Simulation summary

Compound & Space group & Case & Method & Remark & Result & lab value \\
\hline
tetragonal BaCaPb (001) surface & #129 & 8.4 Å thick & HSE & - & ionization energy 2.22 eV & - \\
tetragonal CuAlTeS & #81 & - & GGA-PBEsol & - & volume 22.2 Å³ per atom & - \\
orthorhombic TaNiTe$_{2}$ & #53 & nanosheet, 2-layer & r²SCAN+rVV10 & - & density of states within about 0.2 eV of the Fermi level 0.467 states/eV per atom & - \\
Au$_{2}$Ag$_{6}$Sb & - & (010) slab, ~13 Å thick, indexed on the ordered crystal's axes, outermost Ag replaced by Mg & HSE & - & work function 3.36 eV & - \\
Fe2Co & P-6m2 & (11-20) surface, 7.3 Å film & GGA-PBEsol & doubtful: the cells may differ in a second way, such as a distortion that only some of them made, so their differences needn't come from the stated change & density of states within about 0.2 eV of the Fermi level 1.410 states/eV per atom; spin polarisation near the Fermi level -23.35 %; largest spin moment on one atom 2.878 μB & - \\
Hf$_{3}$TiS$_{3}$Se$_{5}$ & - & nanosheet & r²SCAN & - & ionization energy 5.96 eV & - \\
Co2FeAl & Fm-3m & V substituting for Al, 25% V & v2-sregTM & - & density of states within about 0.4 eV of the Fermi level 0.567 states/eV per atom; spin polarisation near the Fermi level -1.46 %; net spin moment of the cell 21.3 μB; largest spin moment on one atom 2.842 μB & - \\
trigonal AgMnSe$_{2}$ (10$\bar{1}$0) surface & #164 & 13.0 Å thick & HSE & - & magnetic moment 1.00 μB per atom & - \\
orthorhombic Nb$_{5}$Ru$_{6}$Pd (001) surface & #71 & 19.1 Å thick & r²SCAN & - & calculated band gap 0.00 eV & - \\
α-Fe2O3 & R-3c & - & r²SCAN & - & lattice constant a 5.097 Å; lattice constant c 13.77 Å; density 5.136 g/cm³; mean distance to the nearest neighbour 1.967 Å; shortest distance between two atoms 1.967 Å & a = 5.04, c = 13.76 Å (hematite), density = 5.2 g/cm³ (haematite) \\
tetragonal SrPdAl$_{3}$ (100) surface & #107 & 6.5 Å thick & mBEEF & doubtful & density of states within about 0.2 eV of the Fermi level 0.467 states/eV per atom & - \\
trigonal RhTeBr & #156 & nanosheet, layer number N = 1 & LDA & doubtful & ionization energy 5.35 eV & - \\
NdRu2Ge2 & I4/mmm & (100) surface, 4.2 Å film & MACE-MPA-0 (machine-learned potential) & - & surface energy 1.54 J/m² & - \\
monoclinic Nb$_{6}$Mo$_{5}$Co & #12 & V$_\text{Mo}^{0}$ (site 2 of 3), 24-atom supercell & HSE & - & density of states within about 0.4 eV of the Fermi level 0.556 states/eV per atom & - \\
monoclinic CsTeSe$_{3}$ (001) surface & #14 & 6.5 Å thick & r²SCAN+D3(BJ) & - & electron affinity 3.34 eV & - \\
tetragonal YAu$_{2}$Si$_{2}$ & #139 & - & HSE12 & - & density of states within about 0.4 eV of the Fermi level 0.192 states/eV per atom & - \\
dolomite-type BaB$_{2}$SnO$_{6}$ & - & Pb$_\text{Sn}$, sublattice concentration 1/4 & AM05 & doubtful: it includes the strain energy of another functional's geometry & substitution energy 2.59 eV & - \\
hexagonal Sc$_{6}$FeSe$_{2}$ (10$\bar{1}$0) surface & #189 & 6.3 Å thick & vdW-DF3-opt2 & - & density of states within about 0.2 eV of the Fermi level 1.221 states/eV per atom & - \\
rhombohedral perovskite LaNiO$_{3}$ & - & - & PBEsol+DMFT & - & largest lasting moment of a d shell in the paramagnet 0.535 μB; largest instantaneous moment of a d shell 1.340 μB & - \\
tetragonal La$_{2}$Pd$_{4}$As$_{3}$Te & #115 & V$_\text{As}^{0}$ (5-fold site), supercell size: 30 atoms, reference: pure elements & r²SCAN+SOC & doubtful: it includes the strain energy of another functional's geometry & formation energy 2.23 eV & - \\
WMo$_{2}$Se$_{3}$Te$_{3}$ & - & nanosheet & GGA-PBEsol & doubtful & electron affinity 3.52 eV & - \\
B2 WMo & - & vanadium at the W position, sublattice concentration 1/16 & HSE & - & substitution energy -0.64 eV & - \\
tetragonal NbGeAs (100) surface & #129 & 10.7 Å thick & LDA & - & work function 4.70 eV & - \\
trigonal SrPtPoO$_{6}$ (11$\bar{2}$0) surface & #149 & 10.8 Å thick & rMS-RPBEl & - & electron affinity 5.04 eV & - \\